Calculated properties

Formula	Space group	Method	Wave-like tunneling fraction of the lattice thermal conductivity at 300 K from the Boltzmann transport equation with r2SCAN+U [%]	Mean fractional phonon linewidth ⟨Γ/ω⟩ at T = 300 K from r²SCAN+U [%]	Directionally averaged κL at 300 K (BTE, r2SCAN+U) [W m⁻¹ K⁻¹]
Mg2Ti3O8 (magnesium titanium oxide)	P63mc	Boltzmann equation in r²SCAN+U	18.86	5.1	5.00